First-principles data

Task: estimate the r²SCAN result for the nickel–vacancy pair in alpha-titanium (in the lowest form on its migration path) (remark: a rival form or path lies close; the same calculation in PBEsol missed its lab check).
Answer: algebraically smallest eigenvalue of Pij, the elastic dipole tensor (positive if the crystal expands) -12.7 eV, intermediate eigenvalue of the elastic dipole tensor (positive for lattice expansion) -10.7 eV and largest eigenvalue of the defect force-dipole tensor (positive when the defect expands the lattice) -7.0 eV

Task: estimate the HSE result for C on O's site next to In on Hf's site in monoclinic HfO2 in P21/c (in its lowest form at each charge) (remark: the pair may not be bound; not checked against measurements).
Answer: lowest principal value of the force dipole tensor at defect charge q = -3, Fermi level at the top of the valence band (positive when it dilates the crystal) 12.2 eV, middle principal elastic dipole moment at charge -3, Fermi level at VBM (sign convention: positive expands the crystal) 13.6 eV and largest principal value of the elastic dipole tensor in charge state -3 with the Fermi level at the VBM (positive for lattice expansion) 28.0 eV

Q: What does HSE give for a lithium interstitial next to substitutional platinum in diamond cubic silicon in Fd3̄m (in its lowest form at each charge) (remark: the spin is unsure)?
A: The lowest principal value of the force dipole tensor at defect charge q = -1, Fermi level at the top of the valence band (positive when it dilates the crystal) is -0.1 eV, the middle principal elastic dipole moment at charge -1, Fermi level at VBM (sign convention: positive expands the crystal) is 0.5 eV and the largest principal value of the elastic dipole tensor in charge state -1 with the Fermi level at the VBM (positive for lattice expansion) is 8.1 eV.

Q: What does r²SCAN give for a vacancy on the silicon sublattice next to chlorine on the carbon site in 4H-silicon carbide in P6₃mc (in its lowest form at each charge) (remark: the spin is unsure; not checked against measurements)?
A: The lowest principal value of the force dipole tensor at defect charge q = +1, Fermi level at the top of the valence band (positive when it dilates the crystal) is 8.0 eV, the middle principal elastic dipole moment at charge +1, Fermi level at VBM (sign convention: positive expands the crystal) is 11.7 eV and the largest principal value of the elastic dipole tensor in charge state +1 with the Fermi level at the VBM (positive for lattice expansion) is 13.5 eV.